{"compound": "2H-TaS2", "space_group": "P63/mmc", "system": "As substituting for Ta, 1 in 8", "method": "rVV10", "energy of substitution [eV]": 4.09}
{"compound": "NbB2", "space_group": "P-3m1, no. 164", "system": "selenium replacing boron (Se_B), site fraction 1/36", "method": "r2SCAN-L", "remark": "doubtful: it includes the strain energy of another functional's geometry", "energy of substitution [eV]": 7.64}
{"compound": "RhIrB2O6", "space_group": "R-3, no. 148", "system": "lead replacing iridium (Pb_Ir), site fraction 1/4", "method": "BLYP", "remark": "doubtful: it includes the strain energy of another functional's geometry", "energy of substitution [eV]": -0.08}
{"compound": "Gd2Mo3O12", "space_group": "P-421m, no. 113", "system": "nitrogen replacing oxygen (N_O) (site 3 of 4), site fraction 1/24", "method": "PBEsol", "energy of substitution [eV]": 5.13}
{"compound": "Hf2ZnSi", "space_group": "P-1, no. 2", "system": "lead replacing silicon (Pb_Si), site fraction 1/8", "method": "BEEF-vdW", "remark": "doubtful: it includes the strain energy of another functional's geometry", "energy of substitution [eV]": 2.60}
{"compound": "Mg2NiBr6", "space_group": "C2/m", "system": "Te substituting for Br (next to 2 Mg and 1 Ni), 1 in 18", "method": "PET-OMat-S (machine-learned potential)", "remark": "doubtful: it includes the strain energy of another functional's geometry", "energy of substitution [eV]": 2.33}
{"compound": "NiAs-type AuSn", "system": "yttrium replacing gold (Y_Au), site fraction 1/16", "method": "optB88-vdW", "remark": "doubtful: it includes the strain energy of another functional's geometry", "energy of substitution [eV]": -0.55}
{"compound": "YSc6InN8", "space_group": "C2/m, no. 12", "system": "oxygen replacing nitrogen (O_N) (next to 4 Sc and 2 Y), site fraction 1/16", "method": "r2SCAN", "energy of substitution [eV]": -3.07}
{"compound": "ZnTa2N4", "space_group": "I41/amd, no. 141", "system": "lithium replacing zinc (Li_Zn), site fraction 1/4", "method": "MACE-MPA-0 (machine-learned potential)", "energy of substitution [eV]": -0.50}
{"compound": "YPdZn4", "space_group": "F-43m, no. 216", "system": "hafnium replacing yttrium (Hf_Y), site fraction 1/4", "method": "MACE-MPA-0 (machine-learned potential)", "remark": "doubtful: the cells may differ in a second way, such as a distortion that only some of them made, so their differences needn't come from the stated change", "energy of substitution [eV]": 0.90}
{"compound": "Sr2Pd4Sn3As", "space_group": "P-4m2, no. 115", "system": "nickel replacing palladium (Ni_Pd) (site 3 of 3), site fraction 1/16", "method": "PBEsol", "energy of substitution [eV]": 0.54}
{"compound": "Cd2HgSSe2", "space_group": "P3m1, no. 156", "system": "antimony replacing selenium (Sb_Se) (next to 1 Cd and 3 Hg), site fraction 1/8", "method": "GAM", "energy of substitution [eV]": 1.31}